According to r2SCAN meta-GGA, aluminum selenide in Cc has a stiffness coefficient c$_{11}$ of 53.5 GPa, a stiffness coefficient c$_{12}$ of 17.4 GPa, a stiffness coefficient c$_{13}$ of 15.1 GPa, a stiffness coefficient c$_{22}$ of 57.3 GPa, a stiffness coefficient c$_{23}$ of 18.5 GPa and a stiffness coefficient c$_{33}$ of 93.1 GPa.

At the r2SCAN meta-GGA level, Au1 Ga12 Zn6 in R$\bar{3}$ shows a colour parameter L* of 92, a CIE 1976 a* coordinate of 0.00, a b* value of 0.00 and a colour coordinate C* (CIELAB) of 0.00.

At the r2SCAN meta-GGA level, As2 P2 Sc5 in Cmce shows a bulk modulus B$_0$ of 92 GPa.

According to r2SCAN+U, Cl2 F4 Mo1 Tl2 in C2/m has a maximum integrated spin magnetization within an atomic sphere of 1.06 μB.